monoclinic CdZn$_3$Se$_2$STe (space group Cm) | HSE06 | formation energy: -0.77 eV per atom
orthorhombic WRu$_3$N$_4$ (space group Cmm2) | HSE06 | formation energy: 0.43 eV per atom
monoclinic Cd$_2$SrWO$_6$ (space group C2/m) | r²SCAN | formation energy: -2.08 eV per atom
trigonal Ga$_5$Al$_3$As$_8$ (space group P3m1) | PET-OMat-S (machine-learned potential) | formation energy: -0.38 eV per atom
monoclinic Si$_2$SSe$_3$ (space group Cm) | LDA | formation energy: -0.45 eV per atom
orthorhombic BaSrPdAg (space group Amm2) | LDA | formation energy: -0.39 eV per atom
Sn4RuP4 (space group P1) | r²SCAN | formation energy: -0.19 eV per atom
tetragonal Na$_2$AlGaS$_4$ (space group I-4) | PBEsol | formation energy: -1.09 eV per atom